Si(100)-(2×1), with one OH and one H on each dimer, and every OH on the same side of the row, reaction O-H* + InMe3 → O-InMe2* + CH4 (first ligand exchange), 1.18 nm² cell by transition-state theory on HSE06-D3(BJ)//r2SCAN+rVV10 with a CCSD(T) cluster correction (remark: r2SCAN+rVV10 missed its lab check on barriers) → log10 of the rate constant of crossing the barrier in s⁻¹ (from the adsorbed state, 300 °C) 7.9, log10 of the rate constant of crossing the barrier in s⁻¹ (from the adsorbed state, 400 °C) 8.8